First-principles data

Calculations on Mg/W co-doped tetragonal ZrO2 (P42/nmc) with 3.12% Mg and 3.12% W on the cation sites (stress-free, Zr30MgWO64 SQS supercell, one configuration) with DFT (LDA) (remark: not checked against measurements) yield a mean optical permittivity of 5.58.
Calculations on monoclinic (P21/c) ZrO2 with N on 3.12% of the anion sites and compensating vacancies on 1.56% of the O sites (stress-free, Zr32O61N2 cell) with DFT (LDA) (remark: not checked against measurements) yield a mean optical permittivity of 5.38.
With r2SCAN+rVV10, we obtain for Pca2₁ Hf0.5Zr0.5O2 with 18.8% Gd on cation sites, compensated by vacancies on 4.69% of O sites (stress-free, Hf13Zr13Gd6O61 SQS supercell, one configuration) (remark: not checked against measurements; the polar phase is strongly distorted; a more distorted form of the stress-free polar phase is lower) a mean optical permittivity of 4.70.
With DFT-HSE06, we obtain for polar orthorhombic (Pca21) HfO2 with Sc on 9.38% of the cation sites and P on 9.38% of the cation sites (stress-free, one quasi-random Hf26Sc3P3O64 cell) (remark: not checked against measurements) a mean optical permittivity of 4.19.
With DFT-HSE06, we obtain for monoclinic (P21/c) HfO2 with Si on 18.8% of the cation sites (stress-free, one quasi-random Hf26Si6O64 cell) (remark: not checked against measurements; the monoclinic phase is strongly distorted) a mean optical permittivity of 4.11.
Calculations on P42/nmc tetragonal Hf0.5Zr0.5O2, Y on 6.25% of cation sites, compensating O vacancies on 1.56% of O sites (coherent with the (111) plane of the polar phase at -1% biaxial strain, in its own most stable orientation, one SQS supercell (Hf15Zr15Y2O63)) with r2SCAN+rVV10 (remark: not checked against measurements; the tetragonal cell is distorted, and is tetragonal only on average) yield a mean optical permittivity of 4.85.
Calculations on tetragonal (P42/nmc) ZrO2 co-doped with La on 6.25% and Gd on 6.25% of the cation sites, with compensating vacancies on 3.12% of the O sites (stress-free, Zr28La2Gd2O62 SQS supercell, one configuration) with DFT-HSE06 (remark: not checked against measurements) yield a mean optical permittivity of 4.63.
Calculations on ZrO2 with the monoclinic P21/c structure, Fe acceptors on 12.5% of the cation sublattice, O-site vacancies (3.12%) providing charge compensation (stress-free, Zr28Fe4O62 SQS supercell, one configuration) with DFT-PBEsol (remark: not checked against measurements) yield a mean optical permittivity of 5.61.
Calculations on P42/nmc tetragonal HfO2, Be on 3.12% of cation sites, compensating O vacancies on 1.56% of O sites (coherent with the (001) plane of the polar phase at -2% biaxial strain, in its own most stable orientation, one SQS supercell (Hf31BeO63)) with DFT-r2SCAN (remark: not checked against measurements; the tetragonal cell is distorted, and is tetragonal only on average) yield a mean optical permittivity of 4.66.
With DFT (LDA), we obtain for tetragonal P42/nmc ZrO2 co-doped with Nb on 6.25% of cation sites and N on 3.12% of anion sites (stress-free, Zr30Nb2O62N2 SQS supercell, one configuration) (remark: not checked against measurements) a mean optical permittivity of 5.80.
Calculations on lanthanum and hydrogen co-doped monoclinic ZrO2 (P21/c) with cation-site and anion-site dopant fractions of 6.25% and 3.12% respectively (stress-free, Zr30La2O62H2 SQS supercell, one configuration) with DFT-HSE06 (remark: not checked against measurements) yield a mean optical permittivity of 4.51.
Calculations on tetragonal (P42/nmc) ZrO2 with La on 12.5% of the cation sites, Ge on 6.25% of the cation sites and compensating vacancies on 3.12% of the O sites (stress-free, one quasi-random Zr26La4Ge2O62 cell) with DFT (LDA) (remark: not checked against measurements; the tetragonal cell is distorted, and is tetragonal only on average) yield a mean optical permittivity of 5.36.
With r2SCAN+rVV10, we obtain for 12.5% Si-substituted polar orthorhombic HfO2 (Pca21) with layer-by-layer dopant filling of adjacent cation planes normal to a (Hf28Si4O64 supercell, zero stress) (remark: not checked against measurements) a mean optical permittivity of 4.60.
With r2SCAN+rVV10, we obtain for Hf0.5Zr0.5O2 in the monoclinic P21/c phase with cation-site fractions of 6.25% Al and 3.12% Si and a compensating O-site vacancy fraction of 1.56% (stress-free, Zr15Hf14Al2SiO63 SQS supercell, one configuration) (remark: not checked against measurements) a mean optical permittivity of 4.56.
With r2SCAN+rVV10, we obtain for monoclinic (P21/c) HfO2 with Al on 12.5% of the cation sites and compensating vacancies on 3.12% of the O sites (stress-free, one quasi-random Hf28Al4O62 cell) (remark: not checked against measurements) a mean optical permittivity of 4.43.
Calculations on P21/c-phase Hf0.5Zr0.5O2 doped with tungsten (12.5% of cation sites), charge-balanced by cation vacancies (6.25% of cation sites) (stress-free, Zr14Hf12W4O64 SQS supercell, one configuration) with DFT-r2SCAN (remark: not checked against measurements) yield a mean optical permittivity of 4.80.
Calculations on niobium and nitrogen co-doped monoclinic Hf0.5Zr0.5O2 (P21/c) with cation-site and anion-site dopant fractions of 6.25% and 3.12% respectively (stress-free, Hf15Zr15Nb2O62N2 SQS supercell, one configuration) with DFT (LDA) (remark: not checked against measurements) yield a mean optical permittivity of 5.37.
With DFT (LDA), we obtain for Pca2₁ ZrO2 with 3.12% Zn on cation sites, compensated by vacancies on 1.56% of O sites (stress-free, Zr31ZnO63 SQS supercell, one configuration) (remark: not checked against measurements) a mean optical permittivity of 5.45.
With DFT-HSE06, we obtain for Ce-doped monoclinic ZrO2 (P21/c) with 12.5% of the cations substituted and the dopants clustered on neighboring sites (Zr28Ce4O64 supercell, zero stress) (remark: not checked against measurements) a mean optical permittivity of 4.61.
With DFT (LDA), we obtain for P21/c HfO2 with 9.38% of the cations replaced by Ga and 9.38% by P (stress-free, Hf26Ga3P3O64 SQS supercell, one configuration) (remark: not checked against measurements) a mean optical permittivity of 4.71.
With DFT-PBEsol, we obtain for P42/nmc tetragonal Hf0.5Zr0.5O2, Eu on 18.8% of cation sites, compensating O vacancies on 4.69% of O sites (stress-free, Hf13Zr13Eu6O61 SQS supercell, one configuration) (remark: not checked against measurements; the tetragonal cell is distorted, and is tetragonal only on average; nearer to cubic than to tetragonal) a mean optical permittivity of 5.18.
Calculations on tetragonal (P42/nmc) Hf0.5Zr0.5O2 with Al on 6.25% of the cation sites and compensating vacancies on 1.56% of the O sites (clamped to the polar phase's (111) plane at -3% biaxial strain, in its own lowest orientation, one quasi-random Hf15Zr15Al2O63 cell) with r2SCAN+rVV10 (remark: not checked against measurements; the tetragonal cell is distorted, and is tetragonal only on average) yield a mean optical permittivity of 4.72.
Calculations on tetragonal (P42/nmc) HfO2 with Zr on 25% of the cation sites (stress-free, one quasi-random Hf24Zr8O64 cell) with DFT-PBEsol (remark: not checked against measurements) yield a mean optical permittivity of 5.28.
Calculations on Hf0.5Zr0.5O2:(Mg,W) in the polar Pca2₁ phase, on 3.12% and 3.12% of cation sites respectively (stress-free, Hf15Zr15MgWO64 SQS supercell, one configuration) with DFT-r2SCAN (remark: not checked against measurements) yield a mean optical permittivity of 4.90.
With DFT (LDA), we obtain for P42/nmc tetragonal ZrO2, Ca on 3.12% of cation sites, compensating O vacancies on 1.56% of O sites (coherent with the (111) plane of the polar phase at -3% biaxial strain, in its own most stable orientation, one SQS supercell (Zr31CaO63)) (remark: not checked against measurements) a mean optical permittivity of 5.48.
Calculations on P42/nmc tetragonal Hf0.5Zr0.5O2, Yb on 12.5% of cation sites, compensating O vacancies on 3.12% of O sites (stress-free, Hf14Zr14Yb4O62 SQS supercell, one configuration) with DFT-PBEsol (remark: not checked against measurements; the tetragonal cell is distorted, and is tetragonal only on average) yield a mean optical permittivity of 5.23.
With DFT-PBEsol, we obtain for HfO2 in the monoclinic P21/c phase with cation-site fractions of 6.25% Al and 6.25% Y and a compensating O-site vacancy fraction of 3.12% (stress-free, Hf28Al2Y2O62 SQS supercell, one configuration) (remark: not checked against measurements) a mean optical permittivity of 4.76.
With DFT (LDA), we obtain for ZrO2:(Sr,Mo) in the polar Pca2₁ phase, on 6.25% and 6.25% of cation sites respectively (stress-free, Zr28Sr2Mo2O64 SQS supercell, one configuration) (remark: not checked against measurements) a mean optical permittivity of 5.70.
With r2SCAN+rVV10, we obtain for P21/c ZrO2 with 3.12% of the cations replaced by Zn and 3.12% by Mo (stress-free, Zr30ZnMoO64 SQS supercell, one configuration) (remark: not checked against measurements) a mean optical permittivity of 5.01.
With DFT (LDA), we obtain for tetragonal (P42/nmc) ZrO2 with uncompensated vacancies on 1.56% of the O sites (clamped to the polar phase's (111) plane at -2% biaxial strain, in its own lowest orientation, Zr32O63 cell) (remark: not checked against measurements) a mean optical permittivity of 5.88.
With DFT-HSE06, we obtain for monoclinic (P21/c) HfO2 with Al on 12.5% of the cation sites and compensating vacancies on 3.12% of the O sites, with the dopants clustered on neighbouring sites (Hf28Al4O62 supercell, zero stress) (remark: not checked against measurements) a mean optical permittivity of 4.10.
Calculations on tetragonal (P42/nmc) ZrO2 co-doped with Al on 3.12% and Gd on 3.12% of the cation sites, with compensating vacancies on 1.56% of the O sites (stress-free, Zr30AlGdO63 SQS supercell, one configuration) with DFT-HSE06 (remark: not checked against measurements) yield a mean optical permittivity of 4.64.